## barium hypomanganate (Ba3Mn2O8) (R-3m)
spin-polarised G0W0 from HSE06 (with PBEsol+U's spin-orbit coupling added) results
conduction band edge spin splitting (HSE06+G0W0 with SOC): 0.00 eV
HSE06+G0W0 band gap with spin-orbit coupling: 4.15 eV
E(lowest empty d) − E_CBM (G₀W₀/HSE06 + SOC): 0.00 eV

## iron titanium trioxide (FeTiO3) (P-1)
spin-polarised G0W0 from HSE06 (with r2SCAN+U's spin-orbit coupling added) results
conduction band edge spin splitting (HSE06+G0W0 with SOC): 0.00 eV
HSE06+G0W0 band gap with spin-orbit coupling: 2.49 eV
E(lowest empty d) − E_CBM (G₀W₀/HSE06 + SOC): 0.00 eV

## AgCr3O8 (C2/m)
spin-polarised G0W0 from HSE06 (with r2SCAN+U's spin-orbit coupling added) results
conduction band edge spin splitting (HSE06+G0W0 with SOC): 0.00 eV
HSE06+G0W0 band gap with spin-orbit coupling: 2.76 eV
E(lowest empty d) − E_CBM (G₀W₀/HSE06 + SOC): 0.00 eV

## chromous orthosilicate (Cr2SiO4) (Fddd)
spin-polarised G0W0 from HSE06 (with PBEsol+U's spin-orbit coupling added) results
conduction band edge spin splitting (HSE06+G0W0 with SOC): 0.00 eV
HSE06+G0W0 band gap with spin-orbit coupling: 4.79 eV
E(lowest empty d) − E_CBM (G₀W₀/HSE06 + SOC): 0.58 eV

## CaFe3Ti4O12 (Im-3)
spin-polarised G0W0 from HSE06 (with r2SCAN+U's spin-orbit coupling added) results
conduction band edge spin splitting (HSE06+G0W0 with SOC): 0.00 eV
HSE06+G0W0 band gap with spin-orbit coupling: 1.96 eV
E(lowest empty d) − E_CBM (G₀W₀/HSE06 + SOC): 0.00 eV

## CaVSi2O6 (C2/c)
spin-polarised G0W0 from HSE06 (with r2SCAN+U's spin-orbit coupling added) results
conduction band edge spin splitting (HSE06+G0W0 with SOC): 0.00 eV
HSE06+G0W0 band gap with spin-orbit coupling: 4.47 eV
E(lowest empty d) − E_CBM (G₀W₀/HSE06 + SOC): 1.66 eV

## VO2(M1) (P21/c)
spin-polarised G0W0 from HSE06 (with r2SCAN+U's spin-orbit coupling added) results
conduction band edge spin splitting (HSE06+G0W0 with SOC): 0.72 eV
HSE06+G0W0 band gap with spin-orbit coupling: 1.86 eV
E(lowest empty d) − E_CBM (G₀W₀/HSE06 + SOC): 0.00 eV

## CuVF6 (P-1)
spin-polarised G0W0 from HSE06 (with r2SCAN+U's spin-orbit coupling added) results
conduction band edge spin splitting (HSE06+G0W0 with SOC): 0.60 eV
HSE06+G0W0 band gap with spin-orbit coupling: 5.25 eV
E(lowest empty d) − E_CBM (G₀W₀/HSE06 + SOC): 0.00 eV

## Cu2V2O7 (P-1)
spin-polarised G0W0 from HSE06 (with r2SCAN+U's spin-orbit coupling added) results
conduction band edge spin splitting (HSE06+G0W0 with SOC): 0.00 eV
HSE06+G0W0 band gap with spin-orbit coupling: 4.23 eV
E(lowest empty d) − E_CBM (G₀W₀/HSE06 + SOC): 0.00 eV

## CuNi3O4 (Cmmm)
spin-polarised G0W0 from HSE06 (with r2SCAN+U's spin-orbit coupling added) results
conduction band edge spin splitting (HSE06+G0W0 with SOC): 0.00 eV
HSE06+G0W0 band gap with spin-orbit coupling: 3.60 eV

## Li2VF5 (C2/c)
spin-polarised G0W0 from HSE06 (with r2SCAN+U's spin-orbit coupling added) results
conduction band edge spin splitting (HSE06+G0W0 with SOC): 0.00 eV
HSE06+G0W0 band gap with spin-orbit coupling: 6.49 eV
E(lowest empty d) − E_CBM (G₀W₀/HSE06 + SOC): 0.00 eV

## Y3VO6 (R-3)
spin-polarised G0W0 from HSE06 (with r2SCAN+U's spin-orbit coupling added) results
conduction band edge spin splitting (HSE06+G0W0 with SOC): 0.92 eV
HSE06+G0W0 band gap with spin-orbit coupling: 3.75 eV
E(lowest empty d) − E_CBM (G₀W₀/HSE06 + SOC): 0.00 eV

## Ba2MnO4 (I4/mmm)
spin-polarised G0W0 from HSE06 (with PBEsol+U's spin-orbit coupling added) results
conduction band edge spin splitting (HSE06+G0W0 with SOC): 0.00 eV
HSE06+G0W0 band gap with spin-orbit coupling: 2.52 eV
E(lowest empty d) − E_CBM (G₀W₀/HSE06 + SOC): 0.00 eV

## SrCrF4 (I4/mcm)
spin-polarised G0W0 from HSE06 (with r2SCAN+U's spin-orbit coupling added) results
conduction band edge spin splitting (HSE06+G0W0 with SOC): 0.75 eV
HSE06+G0W0 band gap with spin-orbit coupling: 6.71 eV
E(lowest empty d) − E_CBM (G₀W₀/HSE06 + SOC): 1.28 eV

## Zn2V3O8 (P63mc)
spin-polarised G0W0 from HSE06 (with r2SCAN+U's spin-orbit coupling added) results
conduction band edge spin splitting (HSE06+G0W0 with SOC): 0.36 eV
HSE06+G0W0 band gap with spin-orbit coupling: 2.53 eV
E(lowest empty d) − E_CBM (G₀W₀/HSE06 + SOC): 0.00 eV

## Sr2CuTeO6 (I4/m)
spin-polarised G0W0 from HSE06 (with r2SCAN+U's spin-orbit coupling added) results
conduction band edge spin splitting (HSE06+G0W0 with SOC): 0.00 eV
HSE06+G0W0 band gap with spin-orbit coupling: 4.62 eV
E(lowest empty d) − E_CBM (G₀W₀/HSE06 + SOC): 0.00 eV